- A15 SnV3, -3.6% uniaxial strain along [111]: PBEsol calculated energy band gap 0.00 eV [expt.: unstrained SnV3 (A15, Pm-3n): band gap 0 eV (a metal, no gap)]
- CdHg2Zn2Se5 [R3m]: HSE06 calculated energy band gap 0.83 eV
- trigonal MgPbS2 [P3m1], at 8 GPa: optB86b-vdW calculated energy band gap 0.76 eV
- Pb6HgSTe6 [R3m]: PBEsol calculated energy band gap 0.26 eV